When an isolated pair of neutral Cl and Sn atoms (lowest electronic state found, relative to the separate atoms) is calculated with scalar-relativistic CCSD(T) (remark: not checked against measurements), the interaction energy (1.6 Å apart) is 9.059 eV, the interaction energy (1.8 Å apart) is 1.081 eV, the interaction energy (2 Å apart) is -2.320 eV and the interaction energy (2.2 Å apart) is -3.548 eV. We ran scalar-relativistic CCSD(T) on a pair of neutral In and Hf atoms in vacuum (pair energy minus the sum of the isolated-atom energies, lowest state found) (remark: not checked against measurements; lacks spin-orbit coupling, which matters here) and found that its interaction energy (1.1 Å apart) is 169.7 eV, its interaction energy (1.2 Å apart) is 111.9 eV, its interaction energy (1.3 Å apart) is 74.70 eV, its interaction energy (1.4 Å apart) is 50.42 eV, its interaction energy (1.5 Å apart) is 34.29 eV and its interaction energy (1.6 Å apart) is 23.13 eV. We ran scalar-relativistic CCSD(T) on a pair of neutral S and Zn atoms in vacuum (pair energy minus the sum of the isolated-atom energies, lowest state found) (remark: not checked against measurements) and found that its interaction energy (1.1 Å apart) is 40.78 eV, its interaction energy (1.2 Å apart) is 25.97 eV, its interaction energy (1.3 Å apart) is 16.07 eV, its interaction energy (1.4 Å apart) is 9.446 eV, its interaction energy (1.5 Å apart) is 5.062 eV and its interaction energy (1.6 Å apart) is 2.237 eV. We ran scalar-relativistic ωB97M-V on an isolated pair of neutral I and W atoms (lowest electronic state found, relative to the separate atoms) (remark: not checked against measurements) and found that its interaction energy (0.4 Å apart) is 8447.2 eV, its interaction energy (0.45 Å apart) is 5843.5 eV, its interaction energy (0.5 Å apart) is 4178.6 eV, its interaction energy (0.6 Å apart) is 2295.2 eV, its interaction energy (0.7 Å apart) is 1316.9 eV and its interaction energy (0.8 Å apart) is 781.3 eV. We ran scalar-relativistic CCSD(T) on a pair of neutral Na and La atoms in vacuum (pair energy minus the sum of the isolated-atom energies, lowest state found) (remark: not checked against measurements) and found that its interaction energy (0.2 Å apart) is 10785.6 eV, its interaction energy (0.25 Å apart) is 6647.6 eV, its interaction energy (0.3 Å apart) is 4416.4 eV, its interaction energy (0.35 Å apart) is 3050.3 eV, its interaction energy (0.4 Å apart) is 2145.6 eV and its interaction energy (0.45 Å apart) is 1548.8 eV. When a pair of neutral He and Fe atoms in vacuum (pair energy minus the sum of the isolated-atom energies, lowest state found) is calculated with scalar-relativistic ωB97M-V (remark: not checked against measurements), the interaction energy (0.05 Å apart) is 10377.0 eV, the interaction energy (0.07 Å apart) is 6554.9 eV, the interaction energy (0.1 Å apart) is 3871.6 eV, the interaction energy (0.125 Å apart) is 2727.1 eV, the interaction energy (0.15 Å apart) is 2018.1 eV and the interaction energy (0.2 Å apart) is 1199.6 eV. We ran scalar-relativistic ωB97M-V on an isolated pair of neutral Ni and Bi atoms (lowest electronic state found, relative to the separate atoms) (remark: not checked against measurements) and found that its interaction energy (0.8 Å apart) is 505.0 eV and its interaction energy (0.9 Å apart) is 312.3 eV. When a pair of neutral F and Cr atoms in vacuum (pair energy minus the sum of the isolated-atom energies, lowest state found) is calculated with scalar-relativistic r²SCAN (remark: not checked against measurements), the interaction energy (0.125 Å apart) is 10606.8 eV, the interaction energy (0.15 Å apart) is 7709.5 eV, the interaction energy (0.2 Å apart) is 4407.1 eV, the interaction energy (0.25 Å apart) is 2732.4 eV, the interaction energy (0.3 Å apart) is 1816.9 eV and the interaction energy (0.35 Å apart) is 1275.2 eV.